Calculations on the (10-10) surface of NiAs-type IrSn (P63/mmc) with r²SCAN yield a WF of 4.50 eV. Calculations on the (20-1) surface of Dy2BC (C2/m) with r²SCAN yield a WF of 3.48 eV. With PBEsol, we obtain for the Heusler Ni2MnSb (110) surface (Fm-3m) a WF of 4.51 eV. With r²SCAN, we obtain for the Ni2Pd (015) surface (Immm) a WF of 4.54 eV. With r²SCAN, we obtain for the (212) surface of TaNb12In3 (Pmmm) a WF of 3.99 eV. With r²SCAN, we obtain for the (331) surface of YMgZn2 (Fm-3m) a WF of 3.81 eV. With r²SCAN, we obtain for the (100) surface of HfTi2C (Cmmm) a WF of 4.06 eV. Calculations on the TiV3 (110) surface (Fm-3m) with r²SCAN yield a WF of 4.40 eV. Calculations on the Ni3Be2Si (11-20) surface (P-3m1) (no spin) with r2SCAN+rVV10 yield a WF of 5.20 eV. Calculations on the Y4BiS2 (001) surface (Cmcm) with r²SCAN yield a WF of 3.31 eV. Calculations on the Au3AsTe4 (010) surface (Pmn2_1) with r2SCAN+rVV10 yield a WF of 4.79 eV. Calculations on the Y3Rh4Hg (02-21) surface (R-3m) with r²SCAN yield a WF of 3.46 eV. With r²SCAN, we obtain for the (100) surface of fcc Ca (Fm-3m) a WF of 2.78 eV. Experiment gives Ca (Fm-3m) a work function of 2.9 eV (approximate). Calculations on the (023) surface of YSc2S4 (Cmcm) with r²SCAN yield a WF of 3.92 eV. Calculations on the Sc3TlB (110) surface (Pm-3m) with r²SCAN yield a WF of 2.90 eV. With r²SCAN, we obtain for the (0001) surface of Pm3Er (P63/mmc) a WF of 3.34 eV. Calculations on the La3Al2 (001) surface (Immm) with r²SCAN yield a WF of 2.13 eV. With r²SCAN, we obtain for the Cu6Zn2Ge (010) surface (Cmcm) a WF of 4.60 eV. Calculations on the Nb2Ru6B (111) surface (Fm-3m) with r2SCAN+rVV10 yield a WF of 5.10 eV. With r²SCAN, we obtain for the CuAl2-type Fe2B (101) surface a WF of 4.13 eV. Measurements on Fe2B (I4/mcm) find a work function of 3.3 eV. With r²SCAN, we obtain for the Mn6FeCo5 (101) surface (Immm) a WF of 4.02 eV. With r²SCAN, we obtain for the Y2SiS (100) surface (I4_1/amd) a WF of 3.71 eV. With PBEsol, we obtain for the (112) surface of ZrMo7 (P4/mmm) a WF of 4.46 eV. With r²SCAN, we obtain for the (116) surface of ErMn2Si2 (I4/mmm) a WF of 3.86 eV.